Computed values

formula, symmetry, functional, "theoretical direct gap Eg,dir [eV]"
Mg2CdZnS4, R3m, r²SCAN, 1.789